## chalcopyrite CuAlS2 [I-42d]
the RPA on formation and cohesion (on r²SCAN's orbitals) results
E_coh (RPA): 4.03 eV per atom
formation energy E_f at the RPA level: -1.04 eV per atom

## NaAlPH [P3m1]
r²SCAN results
rigidity modulus: 28 GPa
E: 68 GPa

## chalcopyrite MgSiP₂ [I4̄2d]
r²SCAN's harmonic phonons, and in part a learned potential's expansion of a structure that it relaxed and DFT didn't results
zero-point correction to Eg calculated with r2SCAN phonons: -79 meV
vibrational correction to the static bandgap at room temperature from r2SCAN lattice dynamics: -139 meV
temperature derivative of the energy gap at T ≈ 300 K, with r²SCAN phonons: -0.315 meV/K

## Cr2Rh3 [I4/mmm]
r²SCAN results
bulk modulus B0: 201 GPa

## CsCrN₂ [Fd3̄m]
r²SCAN results
net spin moment: 0.25 μB per atom

## orthorhombic La₂CoO₄ [Cmce]
spin-polarised G₀W₀@HSE06 (with r²SCAN+U's spin-orbit coupling added) results
conduction band edge spin splitting (HSE06+G0W0 with SOC): 0.00 eV
HSE06+G0W0 band gap with spin-orbit coupling: 3.47 eV
separation between the CBM and the lowest empty d state in spin-orbit-corrected one-shot GW starting from HSE06: 0.36 eV

## Rb₂HgSnTe₄ [I4̄2m], (301) facet
r²SCAN results
specific surface energy: 0.25 J/m²

## TiVO₄ [C222₁]
DFT (HSE06) results
HSE06 starting-point band gap for G0W0: 1.59 eV

## CsBrF₆ [R3̄], (112̄0) facet
r²SCAN results
ionization potential: 8.25 eV

## Sc3Mn4Ge4 [Immm], (015) surface
r²SCAN results
vacuum work function: 3.88 eV

## A15 V₃Pd
r²SCAN results
volumetric mass density: 7.79 g/cm3
decomposition energy ΔEd (compound minus competing phases): 4 meV/atom
E_coh: 4.69 eV per atom
electronic density of states at the Fermi level N(EF): 0.87 per eV per atom

## β-V₂O₅, (001) facet
r²SCAN+rVV10 results
ionization potential: 9.09 eV